LaLi2NaP2(10-10) (space group P-3m1), 11.1-Å-thick slab / LDA (VWN) / calculated min. direct gap: 0.767 eV